DFT results

formula & symmetry & system & method & remark & result \\
\hline
beta-trisilicon tetranitride & - & N self-interstitial, charge +1, on the N site with 3 Si at 1.73 Å, atom: N with 1 N at 1.24 Å and 2 Si at 1.75 to 1.87 Å, bonded to the defect's own N & r2SCAN & - & ground-state Bader charge of N -0.93 e \\
O-terminated TiN(111) (1 ML of O on the sites of the next N layer, with H on one third of the O atoms) & - & N atom (in C4H12N, which has no bond to the surface; bonded to 3 H and C; donating 2 H bonds to O) of reacted BuNH2 (turned into C4H12N (with H from the slab, with no bond to the surface)), surface concentration Γ = 1.08 nm⁻² & r2SCAN on r2SCAN+rVV10 geometries & an idealized termination; other products may be lower; the hole is probably overscreened in this small cell; a charge-transfer final state, so the main line may lie higher & Q_Bader of N (final state, incl. core-hole charge) -1.36 e; screening electrons gained by the adsorbate with the core hole (Bader count, which overstates charge transfer) 0.56 \\
ruthenium metal (Ru) & P6₃/mmc & (0001) intrinsic stacking fault of type I1 with an N interstitial & r2SCAN & - & Bader charge of N at the lowest-energy site in the fault -1.12 e; nearest-neighbour distance of N at the lowest-energy site in the fault 1.965 Å; Q_Bader(N), far from the fault -1.13 e; shortest bond length of N in the bulk-like region away from the fault 2.006 Å; relaxation volume at a bulk-like site far from the fault plane 8.0 Å^3 \\
wurtzite gallium(III) nitride & P6₃mc & Al-on-Ga substitution, net charge 0 e & r2SCAN & - & average Bader charge of 4 N atoms 1.9 Å from the defect center -1.81 e; average Bader charge of 11 Ga atoms 3.2 Å from the defect center 1.61 e; Bader charge of one N atom 3.2 Å from the defect center -1.62 e \\